Calculated properties

1. Al-doped 180° (010) domain wall (Al on the Zr site) in the polar orthorhombic Pca2_1 phase of ZrO2, no sign change of the tetragonal X2⁻ mode, polar layers in register, net charge -1, defect at fractional position (0, 0, 0) of the nonpolar parent, wall area 54 Å² per defect, wall migration by the shift-inside path (O stays in its cation tetrahedron): LDA on r²SCAN+rVV10 geometries (remark: not checked against measurements) clean-wall barrier for an equal wall area 0.174 eV
2. niobium substituting for titanium at the 180-degree domain wall on (100) in tetragonal PbTiO3, strained to match SrTiO3 in a and b, defect carrying charge +1 at (0.5, 0.5, 0.5) in units of the non-polar parent's lattice vectors, sheet density of one defect per 145 Å² of wall, wall translated with a flat profile: HSE06 on r²SCAN+rVV10 geometries (remark: not checked against measurements; may not be converged with the cell's length) clean-wall barrier for an equal wall area 0.934 eV
3. a vacancy of N at the 180° domain wall on (21-30) in wurtzite AlN, an IDB* with a kink every 2½ cells, whose step moves those kinks, at -2% biaxial strain across the polar axis, charge +1, one defect per 81 Å² of wall: r²SCAN on r²SCAN+rVV10 geometries (remark: not checked against measurements) clean-wall barrier for an equal wall area 1.248 eV
4. hydrogen ion (proton) bound to O at the 180° ferroelectric domain wall on (110) in polar orthorhombic (Pca2₁) HfO2, with the tetragonal pattern reversed and the polar layers in register, charge +1, defect at (0.25, 0.75, 0.25) of the non-polar parent's cell, 3-fold O site, one defect per 73 Å² of wall, wall moving with oxygen crossing the cation plane: HSE06 on r²SCAN+rVV10 geometries (remark: not checked against measurements; depends on the cell's width) clean-wall barrier for an equal wall area 0.308 eV
5. a vacancy of Al paired with O in place of N at the 180° domain wall on (11-20) in wurtzite AlN, the armchair inversion boundary, charge -2, defect at (0.333, 0.667, 0) and (-0.333, 0.333, 0) of the non-polar parent's cell, one defect per 107 Å² of wall, wall moving held flat: r²SCAN on r²SCAN+rVV10 geometries (remark: not checked against measurements) clean-wall barrier for an equal wall area 2.048 eV
6. Si in place of Al at the 180° domain wall on (10-10) in wurtzite AlN, the zigzag inversion boundary IDB*, charge +1, one defect per 93 Å² of wall, wall moving held flat: PBEsol on r²SCAN+rVV10 geometries (remark: not checked against measurements) clean-wall barrier for an equal wall area 2.868 eV
7. Y-doped 180° (010) domain wall (Y on the Hf site) in the polar orthorhombic Pca2_1 phase of HfO2, tetragonal order parameter of opposite sign on the two sides, polar layers in registry, local Pbca stacking, charge q = -1, defect at (0, 0, 0) referred to the nonpolar parent cell, 53 Å² of wall per defect, wall moves by O shifting across the cation plane: HSE06 on r²SCAN+rVV10 geometries (remark: not checked against measurements) clean-wall barrier for an equal wall area 0.930 eV
8. Al in place of Zn at the 180° domain wall on (11-20) in wurtzite ZnO, the armchair inversion boundary, charge +1, one defect per 116 Å² of wall, wall moving held flat: PBEsol on r²SCAN+rVV10 geometries (remark: not checked against measurements) clean-wall barrier for an equal wall area 0.956 eV
9. Nb in place of Li at the 180° domain wall on (11-20) in R3c LiTaO3, the Y wall, charge +4, defect at (0.25, 0.25, 0.25) of the non-polar parent's rhombohedral cell, one defect per 81 Å² of wall: r²SCAN on r²SCAN+rVV10 geometries (remark: not checked against measurements) clean-wall barrier for an equal wall area 0.116 eV
10. Nb substituting for Li at a (11-20)-oriented 180° domain wall in R3c LiNbO3, Y-wall, charge state +4, defect site (0.25, 0.25, 0.25) in rhombohedral coordinates of the non-polar reference structure, 82 Å² wall area per defect: HSE06 on r²SCAN+rVV10 geometries (remark: not checked against measurements) clean-wall barrier for an equal wall area 0.219 eV
11. Y_Zr–V_O pair at the 180° domain wall lying in the (010) plane of the polar o-phase (Pca2₁) of ZrO2, same tetragonal distortion in both domains, no polar-layer offset, q = +1, complex at nonpolar parent coordinates (0, 0, 0) and (0.25, -0.25, -0.25), 3-coordinate O site, 54 Å² of DW per complex, DW motion without O leaving its cation tetrahedron: r²SCAN+rVV10 (remark: not checked against measurements) clean-wall barrier for an equal wall area 0.096 eV
12. La_Hf–V_O pair at the 180° domain wall lying in the (100) plane of the polar o-phase (Pca2₁) of Hf0.5Zr0.5O2, tetragonal pattern maintained, in-register polar layers, cation planes alternating along the c axis, defect charge +1, sites (0, 0, 0) and (0.25, -0.25, 0.25) in nonpolar parent coordinates, O site with CN = 3, DW area per defect 51 Å², DW motion keeping each O in its cation tetrahedron: LDA on r²SCAN+rVV10 geometries (remark: not checked against measurements; depends on the cell's width) clean-wall barrier for an equal wall area 0.293 eV
13. missing N atom at the 180° domain boundary on (10-10) in wurtzite-phase GaN, zigzag-type IDB*, defect charge state +3, defect coverage of one per 99 Å² of wall, planar wall displacement: LDA on r²SCAN+rVV10 geometries (remark: not checked against measurements) clean-wall barrier for an equal wall area 3.459 eV
14. a vacancy of O at the 180° domain wall on (100) in tetragonal PbTiO3, with a and b clamped to SrTiO3, charge +2, defect at (0.5, 0.5, 0) of the non-polar parent's cell, one defect per 145 Å² of wall, wall moving held flat: r²SCAN on r²SCAN+rVV10 geometries (remark: not checked against measurements) clean-wall barrier for an equal wall area 0.783 eV
15. Al-doped Pca21 Hf0.5Zr0.5O2 (Al_Hf + V_O pair at a head-to-tail 90° DW, wall plane (011)), a twin that exchanges b and c, by the operation (a,c,b), cations ordered in planes that alternate along a, charge +1, defect at (0, 0, 0) and (0.25, -0.25, -0.25) of the non-polar parent's cell, 3-fold O site, one defect per 75 Å² of wall, wall moving with oxygen staying in its cation tetrahedron: HSE06 on r²SCAN+rVV10 geometries (remark: not checked against measurements) clean-wall barrier for an equal wall area 0.041 eV
16. Si in place of Zr at the 180° domain wall on (010) in polar orthorhombic (Pca21) ZrO2, with the tetragonal pattern kept and the polar layers in register, charge 0, defect at (0, 0, 0) of the non-polar parent's cell, one defect per 54 Å² of wall, wall moving with oxygen staying in its cation tetrahedron: r²SCAN on r²SCAN+rVV10 geometries (remark: not checked against measurements) clean-wall barrier for an equal wall area 0.056 eV
17. Y_Hf–V_O pair at the 180° domain wall lying in the (100) plane of the polar o-phase (Pca2₁) of Hf0.5Zr0.5O2, tetragonal pattern maintained, in-register polar layers, cation planes alternating along the c axis, defect charge +1, sites (0, 0, 0) and (0.25, -0.25, -0.25) in nonpolar parent coordinates, O site with CN = 3, DW area per defect 51 Å², DW motion keeping each O in its cation tetrahedron: HSE06 on r²SCAN+rVV10 geometries (remark: not checked against measurements; depends on the cell's width) clean-wall barrier for an equal wall area 0.297 eV
18. La-doped 180° (010) domain wall (La on the Zr site) in the polar orthorhombic Pca2_1 phase of ZrO2, no sign change of the tetragonal X2⁻ mode, polar layers in register, net charge -1, defect at fractional position (0, 0, 0) of the nonpolar parent, wall area 54 Å² per defect, wall migration by the shift-inside path (O stays in its cation tetrahedron): r²SCAN+rVV10 (remark: not checked against measurements) clean-wall barrier for an equal wall area 0.096 eV
19. Gd in place of Hf paired with a vacancy of O at the 180° domain wall on (010) in polar orthorhombic (Pca21) HfO2, with the tetragonal pattern reversed and the polar layers in register, which is locally Pbca, charge +1, defect at (0, 0, 0) and (0.25, -0.25, 0.25) of the non-polar parent's cell, 3-fold O site, one defect per 53 Å² of wall, wall moving with oxygen crossing the cation plane: LDA on r²SCAN+rVV10 geometries (remark: not checked against measurements) clean-wall barrier for an equal wall area 0.840 eV
20. N-doped 180° (010) domain wall (N on the O site) in the polar orthorhombic Pca2_1 phase of HfO2, unflipped tetragonal distortion, zero polar-layer shift across the wall, q = -1, defect at x = 0.25, y = 0.25, z = 0.25 of the nonpolar parent cell, 4-fold O site, areal density 1/(53 Å²) on the wall, wall migration with oxygen remaining in the same tetrahedral hole: LDA on r²SCAN+rVV10 geometries (remark: not checked against measurements) clean-wall barrier for an equal wall area 0.191 eV
21. hydrogen ion (proton) bound to O at the 180° ferroelectric domain wall on (100) in polar orthorhombic (Pca2₁) Hf0.5Zr0.5O2, with the tetragonal pattern reversed and the polar layers in register, cations ordered in planes that alternate along c, charge +1, defect at (0.25, 0.25, 0.25) of the non-polar parent's cell, 4-fold O site, one defect per 51 Å² of wall, wall moving with oxygen crossing the cation plane: PBEsol on r²SCAN+rVV10 geometries (remark: not checked against measurements) clean-wall barrier for an equal wall area 0.116 eV
22. In-doped 180° (010) domain wall (In on the Hf site) in the polar orthorhombic Pca2_1 phase of Hf0.5Zr0.5O2, cations ordered in alternating (001) layers, Pbca-type wall reversing the tetragonal pattern but keeping polar-layer registry, q = -1 defect on the (0, 0, 0) site of the paraelectric parent cell, one per 53 Å² of wall, switching path with O going through the cation plane: r²SCAN+rVV10 (remark: not checked against measurements) clean-wall barrier for an equal wall area 0.743 eV
23. interstitial O at the 180° domain wall on (010) in polar orthorhombic (Pca21) HfO2, tetragonal order parameter of opposite sign on the two sides, polar layers in registry, local Pbca stacking, charge q = -2, defect at (0, 0, 0.5) referred to the nonpolar parent cell, 53 Å² of wall per defect, wall moves by O shifting across the cation plane: r²SCAN+rVV10 (remark: not checked against measurements) clean-wall barrier for an equal wall area 0.826 eV
24. proton bound to O at the 180° domain wall on (11-20) in R3c LiNbO3, Y-wall, charge state +1, defect site (0.25, 0.625, 0.875) in rhombohedral coordinates of the non-polar reference structure, 82 Å² wall area per defect: r²SCAN on r²SCAN+rVV10 geometries (remark: not checked against measurements) clean-wall barrier for an equal wall area 0.214 eV